Simulation summary

PBEsol predicts that adsorbed atomic P on the (0001) surface of Ru (space group P63/mmc) (unreconstructed, with the A step (close-packed, with a square microfacet), on the vicinal (01-19) surface with terraces 10.5 Å wide on average, between A and B steps in turn, one P per 8.1 Å of step, with P in the terrace's middle, in an fcc hollow, bonded to 3 Ru of the terrace) (remark: not checked against measurements; on a coarse k-mesh; may be a saddle) has an energy relative to the most stable mid-terrace site of 0.31 eV.